When trigonal Cd2SeTe in #156 is calculated with PBEsol, the energy relative to the Cm phase is 2.85 meV per atom. When BaSnNb2O6 in P4/mmm (at 10 GPa) is calculated with r2SCAN, the lattice parameter a is 4.006 Å, the cell parameter along the c axis is 8.022 Å, the ρ is 6.937 g/cm³, the average nearest-neighbour interatomic distance is 2.165 Å and the mean distance between the tin site and the 12 closest atoms is 2.823 Å. We ran PBEsol on hexagonal Co6ZrSiGe5 in #183 (at 5 GPa) and found that its ΔV/V is -2.372 %. We ran PBE on trigonal PtFe5 in #164 and found that its total magnetic moment per atom is 2.24 Bohr magnetons per atom. When cubic Cs2InBiF6 in #225 is calculated with SCAN, the electron band mass is 0.38 m_0. We ran r2SCAN+rVV10 on hexagonal BN in #187 (-2.4% biaxial strain in the (0001) plane) and found that its total energy per atom referenced to zero strain is 38.78 meV per atom and its mean in-plane stress σ∥ (positive = tensile) is -30.86 GPa. We ran PBEsol on an ultrathin sheet of Sn2Pt2S4Te3Se (+3% uniaxial strain along a shortest lattice vector) (remark: doubtful) and found that its workfunction is 4.76 eV. When trigonal Ag3In in #164 (+2.4% biaxial strain in the (0001) plane) is calculated with LDA (remark: without LO-TO splitting), the top zone-centre optical mode is 193 1/cm. We ran PET-OMAD-S (machine-learned potential) on orthorhombic GaAl2Sb3 in #44 and found that its formation energy from the elements is -0.12 eV atom⁻¹. When tetragonal Ca3Fe2O6 in #139 is calculated with rigid-ion Morse (force field), the lowest optical-branch frequency at the BZ center (negative for an imaginary mode) is 65.27 1/cm. We ran PBE on an ultrathin sheet of WMoO4 and found that its IP is 6.51 eV. When orthorhombic SnO2 in #61 is calculated with rigid-ion Morse (force field), the K0 is 189 GPa. When SnO2 (cassiterite (rutile structure), P42/mnm) is measured, the bulk modulus is 212.3 GPa (298 K, adiabatic). When tetragonal SiZrO4 in #119 (-3.6% biaxial strain in the (001) plane) is calculated with PBE0@PBE, the calculated band gap is 5.74 eV. Measurements on unstrained SiZrO4 (body-centred tetragonal, I41/amd) find a band gap of 6.5 eV (approximate). We ran HSE06@PBE on monoclinic InGa2Al2As5 in #8 (+1% biaxial strain in the (001) plane) and found that its calculated minimum direct band gap is 1.407 eV. We ran r2SCANh on monoclinic Ge4ScBi3Te10 in #6 (+0.75% biaxial strain in the (001) plane) (remark: doubtful: the step to a band edge, which was taken from another method's bands, may not hold here) and found that its calculated minimum direct band gap is 1.100 eV. When trigonal Ta2Nb5VN8 in #156 (at 6 GPa) is calculated with PBE, the density of states within about 0.4 eV of the Fermi energy is 0.390 states/eV per atom. We ran rev-vdW-DF2 on orthorhombic Pb2SSe in #38 and found that its electron band mass is 0.15 m_0. We ran BLYP on monoclinic Co3Pd in #12 and found that its density of states within about 0.2 eV of the Fermi energy is 1.081 states/eV per atom, its average electron speed at the Fermi level is 2.843 10⁵ m/s, its spin polarisation in the vicinity of the Fermi level is -74.66 % and its largest single-site spin moment (m_max) is 1.774 μB. We ran PBE on Ga4PAs3 in I-42m (-4.5% biaxial strain in the (001) plane) and found that its electron band mass is 0.05 m_0. As measured, GaP0.25As0.75 (alloy, F-43m) has an electron mass of 0.15 m_e (5.7e+18 carriers per cm³, 300 K, n-type, reflectivity and Faraday rotation). We ran PBEsol on trigonal Mn2HgSeTe2 in #156 (on the lattice of Zn2HgSeTe2) and found that its average nearest-neighbour interatomic distance is 2.596 Å and its mean distance between the manganese site and the 4 closest atoms is 2.610 Å. We ran MACE-MPA-0 (machine-learned potential) on tetragonal NaGa4 in #139 (-3.6% biaxial strain in the (001) plane, other dimensions held) and found that its total energy per atom referenced to zero strain is 12.98 meV per atom and its mean in-plane stress σ∥ (positive = tensile) is -3.070 GPa. When rhombohedral Au2In3Sn in #160 is calculated with PBEsol, the density of states within about 0.2 eV of the Fermi energy is 0.358 states/eV per atom. We ran PBE+D3(BJ) on NbBiCl in P3m1 and found that its calculated band gap is 0.00 eV. We ran PET-OMAD-S (machine-learned potential) on NiAuMg2 in P4/mmm (-0.5% biaxial strain in the (110) plane) (remark: doubtful: it relaxed to a cell whose proportions differ from the given one's by over 8%) and found that its total energy per atom referenced to zero strain is 0.129 meV per atom and its mean in-plane stress σ∥ (positive = tensile) is -0.270 GPa.